With rev-vdW-DF2 on r²SCAN+rVV10 geometries, we obtain for the reaction Zn-O + H2 → Zn-H + H-O of one molecule with one Zn-O bond in amorphous ZnSnO3 (mean over 3 typical bonds) (remark: barely checked against measurements; a learned potential made the glass; probably about 0.2 eV too low, to judge by coupled cluster on molecules; the search is unsure in glasses with a metal; reducing the cations instead may be far more favourable; at some sites the attacked bond doesn't fully break; a higher saddle may lie on the way; at some sites a higher saddle may lie on the way; at some sites the energy may include a settling of the glass) a ΔE‡ (relative to the separated gas molecule and glass) of 1.77 eV. With r²SCAN on r²SCAN+rVV10 geometries, we obtain for the reaction Si-H + NH3 → Si-NH2 + H2 of one molecule with one Si-H bond in hydrogenated amorphous silicon, with 10% H (modelled as H12Si108) (at one 1.5 Å bond picked for a low transition state, with the attacked Si bonded to H at 1.50, Si at 2.35, Si at 2.36 and Si at 2.38 Å, and the leaving H to 1 Si) (remark: barely checked against measurements; a learned potential made the glass; other bonds change too; some cells of the glass have a lower form; probably about 0.2 eV too low, to judge by coupled cluster on molecules; the highest of 2 saddles) a ΔE‡ (relative to the separated gas molecule and glass) of 1.05 eV.